According to DFT-PBEsol, θ-Al2Cu (I4/mcm) (at 6 GPa) (remark: without LO-TO splitting) has an ω_max(Γ) of 357 cm⁻¹.
According to GFN1-xTB (tight binding), GaAl₂P₂As (No. 119) (remark: without LO-TO splitting) has an ω_max(Γ) of 400 cm⁻¹.